First-principles data

| crystal | system | method | remark | result |
|---|---|---|---|---|
| bare Re(0001) | ordered monolayer of the thiol C12H26S (R-SH → RS* + ½ H2, R = dodecyl), 4.36 molecules per nm², 2 per cell | rev-vdW-DF2 | - | gauche defect count of the molecular tails 0 per cell; mean count of surface attachment bonds 2.5 per molecule; average S(molecule)–Re(surface) bond distance 2.50 Å |
| bare tetragonal SrTiO3(001), TiO2-ended | ordered monolayer of the thiol C18H38S (R-SH → RS* + H*, R = octadecyl, H* on a surface anion), areal density 4.95 nm⁻², 3-molecule supercell | rev-vdW-DF2 | protons moved, so the layer isn't quite the equation's product | gauche defect count of the molecular tails 0 per cell; mean count of surface attachment bonds 1 per molecule; average S(molecule)–Ti(surface) bond distance 2.46 Å |
| bare hexagonal La2O3(0001) | ordered monolayer of the carboxylic acid C19H38O2 (R-COOH → RCOO* + H*, R = octadecyl, H* on a surface anion), areal density 4.99 nm⁻², 2-molecule supercell | rev-vdW-DF2 | includes a rearrangement of the surface | gauche defect count of the molecular tails 0 per cell; mean count of surface attachment bonds 4 per molecule; average O(molecule)–La(surface) bond distance 2.74 Å |
| adsorbate-free Co(0001) surface | ordered monolayer of the phosphonic acid C18H39O3P (R-PO(OH)2 → RPO3* + H2, R = octadecyl), areal density 4.76 nm⁻², 1-molecule supercell | rev-vdW-DF2 | - | gauche defect count of the molecular tails 0 per cell; mean count of surface attachment bonds 6 per molecule; average O(molecule)–Co(surface) bond distance 2.10 Å |
| adsorbate-free Pt(111) surface | ordered monolayer of the thiol C11H24OS (R-SH → RS* + ½ H2, R = 11-hydroxyundecyl), areal density 5 nm⁻², 1-molecule supercell | rev-vdW-DF2 | - | gauche defect count of the molecular tails 0 per cell; mean count of surface attachment bonds 2 per molecule; average S(molecule)–Pt(surface) bond distance 2.33 Å |
| adsorbate-free Cu(100) surface | ordered monolayer of the alcohol C12H26O (R-OH → RO* + ½ H2, R = dodecyl), areal density 3.94 nm⁻², 1-molecule supercell | rev-vdW-DF2 | - | gauche defect count of the molecular tails 0 per cell; mean count of surface attachment bonds 2 per molecule; average O(molecule)–Cu(surface) bond distance 1.97 Å |
| bare Ni(111) | ordered monolayer of the sulfonic acid C12H26O3S (R-SO3H → RSO3* + ½ H2, R = dodecyl), 4.81 molecules per nm², 1 per cell | rev-vdW-DF2 | - | gauche defect count of the molecular tails 0 per cell; mean count of surface attachment bonds 2 per molecule; average O(molecule)–Ni(surface) bond distance 1.96 Å |
| Al2O3(1-102) (α phase, clean surface) | ordered monolayer of the alcohol C10H5F17O (R-OH → RO* + H*, R = 1H,1H,2H,2H-perfluorodecyl, H* on a surface anion), areal density 2.74 nm⁻², 2-molecule supercell | rev-vdW-DF2 | - | gauche defect count of the molecular tails 1 per cell; mean count of surface attachment bonds 1.5 per molecule; average O(molecule)–Al(surface) bond distance 1.82 Å; bond distance between the adsorbate F and the surface Al 2.13 Å |